| formula | symmetry | case | theory | remark | formation energy E_f [eV] |
|---|---|---|---|---|---|
| Sn2GeSi9 | P31m | neutral Si vacancy (next to 1 Ge, 1 Si and 2 Sn), 36-atom cell, from the pure elements | revPBE | doubtful: it includes the strain energy of another functional's geometry | 0.98 |
| ordered CuIn0.5Ga0.5O2 | Pmma | Va_O^0 center (next to 1 Cu, 2 Ga and 1 In), 32-site supercell, all Δμ = 0 relative to the elemental phases | r2SCAN+rVV10 | - | 4.15 |
| I2 Mg1 | - | Va_I^0 center in a sheet, 36-atom simulation cell, I-rich chemical potentials | LDA | doubtful: it includes the strain energy of another functional's geometry | 3.79 |
| stannite Cu2CdGeSe4 | - | Cu_Ge^0 center, 32-site supercell, all Δμ = 0 relative to the elemental phases | PET-OMat-S (machine-learned potential) | - | 0.97 |
| ordered Hf0.5Ti0.5SiO4 | Cmmm | F_i^0 center, 24-site supercell, all Δμ = 0 relative to the elemental phases | LDA | doubtful: it includes the strain energy of another functional's geometry | 0.49 |
| Cu1 P1 Si1 Zr1 | P4/nmm | Va_Zr^0 center, 32-site supercell, all Δμ = 0 relative to the elemental phases | r2SCAN | doubtful: it includes the strain energy of another functional's geometry | 4.85 |
| TiNbH4 | R-3m | neutral Ti vacancy, 24-atom cell, from the pure elements | SevenNet-0 (machine-learned potential) | - | 2.08 |
| periclase (MgO) | - | Va_Mg^0 center, 54-atom simulation cell, Mg-rich chemical potentials | PBE | doubtful: it includes the strain energy of another functional's geometry | 7.97 |
| PdCo3Si8 | Cmmm | neutral N interstitial, 24-atom cell, from the pure elements | PW91 | doubtful: it includes the strain energy of another functional's geometry | 1.90 |
| ordered W0.5Mo0.5S2 | - | Mo_W^0 center in a sheet, 36-site supercell, all Δμ = 0 relative to the elemental phases | r2SCAN | - | -0.20 |
| C1 Si3 | P-4m2 | Va_Si^0 center (next to 4 Si), 32-atom simulation cell, C-rich chemical potentials | r2SCAN | - | -0.34 |
| alpha-Ge3N4 | - | Va_N^0 center (site 3 of 4), 28-atom simulation cell, Ge-rich chemical potentials | PW91 | doubtful: it includes the strain energy of another functional's geometry | 2.40 |
| Ca1 Na3 Se4 Y1 | P-43m | Ca_Y^0 center, 36-site supercell, all Δμ = 0 relative to the elemental phases | PET-OMat-S (machine-learned potential) | - | 0.91 |
| Hf1 N2 Nb1 | P3m1 | O_i^0 center, 36-site supercell, all Δμ = 0 relative to the elemental phases | PBEsol | - | -0.05 |
| ordered In0.5Al1.5O3 | R-3 | Al_i^0 center, 30-site supercell, all Δμ = 0 relative to the elemental phases | PBEsol | doubtful | 2.97 |
| Cr2 Mg1 O4 | Fd-3m | Mg_Cr^0 center, 28-site supercell, all Δμ = 0 relative to the elemental phases | PBE | not the ground state | -1.46 |
| C2 Si1 Ti1 | P3m1 | Va_C^0 center (next to 1 Si and 3 Ti), 36-site supercell, all Δμ = 0 relative to the elemental phases | PBEsol | - | 0.96 |
| Ge2 Se1 Sn1 Te2 | P3m1 | Va_Ge^0 center (next to 6 Te), 24-site supercell, all Δμ = 0 relative to the elemental phases | rev-vdW-DF2 | - | 0.64 |
| Cd5S2SeTe2 | Cm | neutral S vacancy (site 2 of 2), 30-atom cell, from the pure elements | r2SCAN+D4 | doubtful: it includes the strain energy of another functional's geometry | 3.12 |
| Mg5Ge | R32 | neutral Mg vacancy (next to 3 Ge and 9 Mg), 24-atom cell, Mg-rich | PBE | doubtful | 0.32 |
| Ti3MnO8 | P63mc | neutral Mn-on-Ti antisite, 24-atom cell, from the pure elements | PBE | - | 4.15 |
| Co1 Fe6 Mn1 | Amm2 | Va_Mn^0 center, 32-site supercell, all Δμ = 0 relative to the elemental phases | MACE-MPA-0 (machine-learned potential) | - | 1.90 |
| Pu2C3-type La2C3 | - | Va_La^0 center, 40-atom simulation cell, La-rich chemical potentials | r2SCAN+D3(BJ) | - | 2.29 |
| 1T-TiSe2 | - | Va_Ti^0 center, 27-atom simulation cell, Ti-rich chemical potentials | PET-OMat-S (machine-learned potential) | doubtful: it includes the strain energy of another functional's geometry | 5.06 |
| Ba1 Nb2 O6 Pb1 | P4/mmm | Va_Ba^0 center, 40-site supercell, all Δμ = 0 relative to the elemental phases | PBEsol | doubtful | 2.41 |
| fluorite-type SrCl2 | - | Va_Cl^0 center, 24-atom simulation cell, Sr-rich chemical potentials | PBE+D3(BJ) | doubtful: it includes the strain energy of another functional's geometry | 0.73 |
| HfZrGeTiO8 | I-4 | neutral Ge vacancy, 60-atom cell, from the pure elements | r2SCAN | - | 11.36 |
| C1 Hf2 O1 | R-3m | N_i^0 center, 28-site supercell, all Δμ = 0 relative to the elemental phases | MACE-MPA-0 (machine-learned potential) | - | -1.37 |
| S2 Sn1 | Fd-3m | Cu_i^0 center, 24-atom simulation cell, S-rich chemical potentials | PBEsol | - | -0.35 |
| Hg1 S1 | P6_3mc | Va_Hg^0 center (site 3 of 3), 36-atom simulation cell, S-rich chemical potentials | PET-OMat-S (machine-learned potential) | - | 1.95 |
| 2H-MoS2 | P63/mmc | neutral Mo vacancy, under +1% of biaxial strain in the (0001) plane, 24-atom cell, S-rich | vdW-DF2 | doubtful: it includes the strain energy of another functional's geometry | 2.53 |
| C2 Si1 Ta1 | P3m1 | Va_Si^0 center (site 2 of 3), 36-site supercell, all Δμ = 0 relative to the elemental phases | PBEsol | - | 6.12 |